Computed values

## KLiO2 (space group Cmc21)
r2SCAN results
volume per atom: 12.9 Å³/atom

## YScAl2O6 (space group Pmn21)
r2SCAN results
volume per atom: 9.8 Å³/atom